formula	symmetry	case	method	remark	result
gaseous TaCl5(OH2)⁺	-	doublet, cation of: aquapentachlorotantalum	ωB97X-D3(BJ)	-	maximum Cl-Ta-O angle 175 degrees
interface between Si4O5N2 and Si(001)	-	Si dangling bond (backed by three Si, a model of the Pb1 centre) near the interface, 1.0 Å into the Si from interface 2, total charge 0, reaction: Si-H + H2O → Si-OH + H2	HISS	one path at one site in one model; the bonds that change differ from those named; not checked against measurements	reactant-state energy measured from the neutral passivated site and a gas-phase H2O molecule at infinite separation -0.17 eV; transition-state energy E_TS referenced to the isolated neutral passivated dangling bond and H2O(g) 1.90 eV
α-Al2O3	R-3c	Si on Al's site next to interstitial H, charge -1, C3 symmetry, local vibrational mode: the 2nd highest of 2, a bend or wag of H across its bonds to Si and Al, 2-fold degenerate	DFT (r2SCAN)	-	ν_harm 1320 cm^-1; harmonic frequency from the reduced set of displacements used to compare functionals 1322 cm^-1; harmonic wavenumber with deuterium substituted for the hydrogen atom of the defect 967 cm^-1
molybdenum silicide (MoSi2)	-	[3-31] step on the (110) surface, C11b structure, unreconstructed, one layer high, from the vicinal (2 1 -3) surface with terraces 3.4 Å wide	RPBE on rescaled PBEsol geometries	the same calculation in r2SCAN+rVV10 missed its lab check	E_step per period along the step 1084 meV; E_step per unit length 137.2 meV/Å
Si(110) surface with each topmost Si atom capped by one hydrogen atom	-	reaction Si-H* + SiHCl3 → Si-SiCl3* + H2, A = 1.25 nm² per cell	r2SCAN+rVV10	-	length of the new Si-Si bond in the product 2.36 Å
indium aluminum arsenide (In3AlAs4)	P-43m	sodium replacing indium (Na_{In}), ordered alloy	DD-RSH-CAM	a further charge may be stable	lowest stable defect charge state -2 e
aqueous cleavage of the Zn-O bond of Zn(OH)(H2O)2-OZn(OH)(H2O)2 (a cluster model of an oxide of In, Ga, Zn or Sn, such as IGZO or ITO) by water (helped by NH3)	-	microsolvated by 3 additional H2O, c(etchant) = 1 mol/L, bond hydrolysis	r2SCAN-D4/SMD//B3LYP-D4	this method missed its lab check; includes the metal's uptake of water; the metal may hold too few waters; forms with a further bridge, which can be much lower, were left out	Gibbs free energy of the reactant complex relative to the separated reactants at 25 °C -25.3 kJ/mol; ΔG_TS relative to the free reactants for Zn–O bond scission at 25 °C 11.3 kJ/mol; ΔG of the product complex vs. separated reactants (25 °C) -9.6 kJ/mol
Ru(0001)-(2×2) with 0.25 ML of O in hcp sites	-	C atom (in C14H17Ru; bonded to 3 C and Ru; one of 2 alike) of the adsorbed product of the step Ru(EtCp)2 → C14H17Ru* + H* (Ru(EtCp)2 dissociates at a C-H bond of an ethyl's CH3), adsorbed at a surface density of 0.99 × 10¹⁴ per cm²	RPBE ΔSCF on r2SCAN+rVV10 geometries	not checked against measurements; the product may have lower forms; the hole is probably overscreened in this small cell	core-level C 1s binding-energy shift (relative to C bonded to 3 C and Ru in gaseous Ru(EtCp)2, after adding the adsorbate-free surface's work function) -0.07 eV